{"formula": "Pb4CrSb3O13", "sg": "R3m", "xc": "r2SCAN+U shifted to the HSE06 gap", "static index of refraction (electronic only)": 2.23, "electronic contribution to the dielectric constant": 4.97, "real refractive index (589 nm)": 2.32, "static electronic birefringence": 0.020, "birefringence at 589 nm": 0.017, "direct optical absorption onset E_onset at 1 μm⁻¹ [eV]": 3.34}
{"formula": "C6H12Cl2CuN4O4", "sg": "P21/c", "xc": "r2SCAN+rVV10 shifted to the HSE06 gap", "static index of refraction (electronic only)": 1.64, "electronic contribution to the dielectric constant": 2.69, "real refractive index (589 nm)": 1.66, "static electronic birefringence": 0.208, "birefringence at 589 nm": 0.222, "νd": 49}
{"formula": "C7H17NO2Si", "sg": "P21", "xc": "r2SCAN+rVV10 shifted to the HSE06 gap", "static index of refraction (electronic only)": 1.58, "electronic contribution to the dielectric constant": 2.48, "real refractive index (589 nm)": 1.59, "static electronic birefringence": 0.052, "birefringence at 589 nm": 0.055, "νd": 62}
{"formula": "C10H12N6O2", "sg": "P21/c", "xc": "r2SCAN+rVV10 shifted to the HSE06 gap", "static index of refraction (electronic only)": 1.77, "electronic contribution to the dielectric constant": 3.15, "real refractive index (589 nm)": 1.82, "static electronic birefringence": 0.354, "birefringence at 589 nm": 0.396, "νd": 24}